W5Si3 [I4/mcm], W vacancy, the 16k W site | RPBE + defect scattering theory (remark: not checked against measurements; spin-orbit coupling would change it) | average residual resistivity per at.% over crystal directions, dilute limit: 43.3 μΩ cm per at.%
Si0.25Ge0.75(001)-2×1 with co-adsorbed H on surrounding sites, reaction Cl* + H* → HCl(g) (recombinative desorption) at the two atoms of one dimer (Si-Cl and Si-H), 2.51 nm² simulation cell | RPBE//r2SCAN+rVV10 (remark: not checked against measurements; one random arrangement of the alloy) | ΔE_rxn (separated products): 2.42 eV | E_rxn, adsorbed final state, no desorption: 2.38 eV | desorption energy of the gaseous product: 0.04 eV